DFT results

r²SCAN+rVV10 run on clean copper (111) surface, reaction HfCl4 → HfCl3* + Cl* at a full inhibitor layer of ethanol (bound by EtOH → C2H5O* + ½ H2; 4.7 per nm²), surface cell area 1.48 nm² (remark: includes a rearrangement of the surface; the inhibitors move aside, over an unknown barrier) finished: reacting Hf-Cl distance at the transition state = 3.36 angstrom, reacting Cl-Cu distance at the transition state = 2.35 angstrom
r²SCAN+rVV10 run on clean ruthenium (0001) surface, reaction HfCl4 → HfCl3* + Cl* at a full inhibitor layer of methanethiol (bound by MeSH → CH3S* + ½ H2; 6.3 per nm²), less one molecule per cell,, surface cell area 1.57 nm² (remark: an unconfirmed saddle; the inhibitors move aside, over an unknown barrier) finished: reacting Hf-Cl distance at the transition state = 3.47 angstrom, reacting Hf-Ru distance at the transition state = 2.87 angstrom, reacting Cl-Ru distance at the transition state = 3.19 angstrom
r²SCAN+rVV10 run on pristine C54-TiSi2(001), reaction HfCl4 → HfCl3* + Cl* at a full inhibitor layer of pyridine (bound by pyridine → C5H4N* + H*; 3.8 per nm²), less one molecule per cell,, surface cell area 1.57 nm² (remark: the slab has a lower form) finished: reacting Hf-Cl distance at the transition state = 3.95 angstrom, reacting Hf-Ti distance at the transition state = 3.41 angstrom, reacting Cl-Ti distance at the transition state = 2.34 angstrom
r²SCAN+rVV10 run on bare Mo(110), reaction HfCl4 → HfCl3* + Cl* at a full inhibitor layer of (dimethylamino)trimethylsilane (bound by SiMe3(NMe2) → SiC5H14N* + ½ H2; 2.0 per nm²), 1.54 nm² cell (remark: other bonds change too; the inhibitors move aside, over an unknown barrier) finished: reacting Hf-Cl distance at the transition state = 3.28 angstrom, reacting Hf-Mo distance at the transition state = 2.96 angstrom, reacting Cl-Mo distance at the transition state = 2.51 angstrom
r²SCAN+rVV10 run on clean tungsten (110) surface, reaction HfCl4 → HfCl3* + Cl* at a full inhibitor layer of butanethiol (bound by BuSH → C4H9* + S* + ½ H2; 2.7 per nm²), surface cell area 1.48 nm² (remark: the inhibitors move aside, over an unknown barrier) finished: reacting Hf-Cl distance at the transition state = 3.63 angstrom, reacting Cl-W distance at the transition state = 2.48 angstrom
r²SCAN+rVV10 run on clean platinum (111) surface, reaction HfCl4 → HfCl3* + Cl* at a full inhibitor layer of acetylacetone (enol) (bound by Hacac → C5H7O2* + ½ H2; 2.4 per nm²), surface cell area 1.67 nm² finished: reacting Hf-Cl distance at the transition state = 3.52 angstrom, reacting Cl-Pt distance at the transition state = 2.41 angstrom
r²SCAN+rVV10 run on bare TiN(100), reaction HfCl4 → HfCl3* + Cl* at a full inhibitor layer of ethanol (bound by EtOH → C2H5O* + ½ H2; 6.7 per nm²), less one molecule per cell,, 1.78 nm² cell finished: reacting Hf-Cl distance at the transition state = 3.14 angstrom, reacting Hf-N distance at the transition state = 2.75 angstrom, reacting Cl-Ti distance at the transition state = 2.73 angstrom